Computed values

compound; case; functional; remark; O K-edge XANES onset energy at σ = 0.25 Mb [eV]; centroid energy of the O K-edge absorption spectrum between 528 and 548 eV [eV]; O K-edge XAS peak position (1st of 3 peaks) [eV]; O K-edge absorption peak energy (2nd of 3 peaks) [eV]; oxygen K-edge NEXAFS peak position (3rd peak out of 3) [eV]
InGaZnO4 in a low-density amorphous state at 4.75 g/cm³; O atom (neighbours Ga at 1.82 Å (which has 4 O), In at 2.13 Å (5 O), In at 2.22 Å (5 O)), defect-free, quenched sample 2, 1 eV broadening, energy scale calibrated to ZnO's measured peak; r2SCAN with a full core hole; "such values missed their lab check; a learned potential made the glass"; 531.41; 538.23; 533.1; 537.6; 543.4